formula  system  method  remark  BE(Zn 2p3/2) relative to E_vac of the surface prior to adsorption (single-line experimental calibration) [eV]
bare amorphous InGaZnO4  surface Zn atom (bonded to 3 O, and to I of the adsorbate; 0.9 Å below the adsorbate-free surface's top heavy atom; one of 3 alike) beside reacted SiH2I2 (split into H2ISi (on O) and I (on Zn)), coverage 0.86 per nm²  HSE06 ΔSCF on r2SCAN+rVV10 geometries  its lab check passed, but had no case like this; one small patch, and a learned potential made the glass; its calibration, in a metal, may not carry over; other products may be lower  1028.11